Calculated properties

Q: What does PBEsol give for a (001) slab of perovskite SmVO3 (5.4 Å thick)?
A: The calculated E_gap is 0.00 eV.

Q: What does rMS-RPBEl give for a bismuth atom occupying a silicon lattice site in monoclinic BaSi2TeO8 in C2/m, monoclinic (sublattice concentration 1/6)?
A: The net spin magnetisation per cell is 1 μB and the maximum local spin moment is 0.501 μB.

Task: estimate the vdW-DF-cx result for orthorhombic Sc4BiTeS2 in Pmmm, orthorhombic (remark: doubtful: it includes the strain energy of another functional's geometry).
Answer: E_f -1.40 eV per atom

Q: What does r2SCAN give for a neutral germanium vacancy (site 5 of 6) in tetragonal Ge11Si in P-4m2, tetragonal (Ge-rich environment, 48 atoms per supercell)?
A: The formation enthalpy is 2.76 eV.